DFT results

Within r2SCAN+rVV10, a shorted capacitor of polar (Pca21) Hf0.5Zr0.5O2 (001) between CoAl(110) electrodes (8 cation planes thick, ordered alloy, CsCl-type CoAl strained to fit the film, abrupt single-domain model, polarization counted from cubic fluorite, polarized from bottom to top, with one O vacancy in the outermost layer at the top interface, one per 79 Å², neutral cell, planes counted from the interface that the polarization points away from) (remark: not checked against measurements; the electrode is strained by up to 6.9%; the defect may be spread over several sites) is found to have an out-of-plane polar offset Δz(cation–anion) at cation plane 2 of 0.32 Å, an out-of-plane polar offset Δz(cation–anion) at cation plane 3 of 0.33 Å, an out-of-plane polar offset Δz(cation–anion) at cation plane 4 of 0.33 Å, an out-of-plane polar offset Δz(cation–anion) at cation plane 5 of 0.34 Å, an out-of-plane polar offset Δz(cation–anion) at cation plane 6 of 0.34 Å and an out-of-plane polar offset Δz(cation–anion) at cation plane 7 of 0.34 Å.